Computed values

Bi replacing Si (BiSi) in O4SiZr (space group #141) was studied in HSE (remark: this method missed its lab check on levels), where its PL band width W(300 K) for electron capture by the 0 state equals 0.73 eV.
Nb replacing Al (NbAl) in ordered In0.25Al0.75As (space group #215) (an ordered alloy) was studied in HSE, where its PL band width W(300 K) for electron capture by the +1 state equals 0.22 eV.
Ag replacing La (AgLa) in C-type La2O3 (on the 24d site with 6 O neighbours at a mean 2.45 Å) was studied in DD-RSH-CAM (remark: a charge may not be stable), where its PL band width W(300 K) for electron capture by the -1 state equals 0.78 eV.
Ba replacing Zn (BaZn) in ordered ZnSe0.25S0.75 (space group #215) (an ordered alloy) was studied in DD-RSH-CAM, where its PL band width W(300 K) for electron capture by the +1 state equals 0.46 eV.
Within DD-RSH-CAM, Mo replacing Al (MoAl) in ordered In0.25Al0.75P (space group #215) (an ordered alloy) is found to have a PL band width W(300 K) for electron capture by the +1 state of 0.28 eV.
Pb replacing Mg (PbMg) in sellaite (F2Mg) was studied in HSE, where its PL band width W(300 K) for electron capture by the +1 state equals 0.88 eV.
Within HSE, Rh on Nb's site in ferroelectric LiNbO3 (space group R3c) is found to have a PL band width W(300 K) for electron capture by the -1 state of 0.67 eV.
P replacing Se (PSe) in ordered Mg0.5Zn0.5Se (space group #115) (an ordered alloy) was studied in HSE (remark: not checked against measurements), where its PL band width W(300 K) for electron capture by the 0 state equals 0.41 eV.
Within DD-RSH-CAM, Ag replacing B (AgB) in cubic AsB (space group #216) is found to have a PL band width W(300 K) for electron capture by the 0 state of 0.21 eV.
Within DD-RSH-CAM, Pd replacing Y (PdY) in trigonal FOY is found to have a PL FWHM (300 K, hole capture, initial charge -2) of 0.86 eV.
An interstitial Cu atom (Cu_i) in bixbyite In2O3 was studied in DD-RSH-CAM (remark: a lower state may be missing; this method missed its lab check on levels), where its PL band width W(300 K) for electron capture by the +3 state equals 0.68 eV.
An interstitial Li atom (Li_i) in ordered Hf0.5Zr0.5O2 (space group #4) (an ordered alloy) was studied in HSE (remark: the carriers may be the host's own; a lower state may be missing; this method missed its lab check on levels), where its PL FWHM (300 K, hole capture, initial charge 0) equals 0.66 eV.